Formula, Space group, System, Functional, Remark, Result
HfO2, Pca21, "Ti on Hf's site next to interstitial O, charge +1, spin 1/2, about C1 symmetry, nucleus: Hf with 7 O at 2.03 to 2.25 Å, 4.61 Å from the atom with the most spin", PBEsol on HSE06 geometries, this charge is never the stable one; the electron may be partly the host's own; the isotropic part lacks core polarization, ¹⁷⁷Hf isotropic hyperfine parameter a_iso 5.39 MHz; ¹⁷⁷Hf dipolar HFC A_dip (A∥ = A_iso + 2A_dip) 0.90 MHz
gaseous Ga(OAc)3, -, name: tris(acetato)gallium, binary-encounter-Bethe (BEB) theory on Hartree-Fock orbitals with an ωB97M-V threshold, not checked against measurements, electron collisional ionisation rate coefficient in a Maxwellian plasma with kT_e = 2 eV 1.7e-16 m³/s; electron collisional ionisation rate coefficient in a Maxwellian plasma with kT_e = 3 eV 2e-15 m³/s; electron collisional ionisation rate coefficient in a Maxwellian plasma with kT_e = 5 eV 1.7e-14 m³/s